crystal  symmetry  case  theory  cell length a [Å]  lattice constant c [Å]  theoretical density [g/cm³]  average nearest-neighbor distance [Å]  shortest Ca nearest-neighbour distance [Å]  longest Ca–neighbour distance in the first coordination sphere [Å]
Ca4BiAs  I4mm  at 0.5 GPa  PBEsol  4.625  16.25  4.243  3.061  3.000  3.848